[DFT-PBEsol] ordered Ge2.5Si2.5C [P1], neutral C vacancy (V_C) (next to 1 Ge and 3 Si), 24-atom cell, chemical potentials of the pure elements (remark: doubtful: a label or description may not fit the structure that was computed): formation energy = -1.23 eV